First-principles data

r2SCAN predicts that an O vacancy near the interface of amorphous ZrO2 on amorphous Al2O3 (1.7 Å into the amorphous ZrO2 from interface 2, at a site bonded to 1 Al + 2 Zr) (remark: one site in one model; shallow levels aren't counted; a nearby site is lower; a lower state of another sort isn't counted; includes a wider rearrangement of the stack; the carrier is trapped on other atoms nearby; a lower structure may be missing) has a stable charge with the Fermi level at the VBM of amorphous ZrO2 of 2 e and a stable charge with the Fermi level at the CBM of amorphous ZrO2 of 1 e.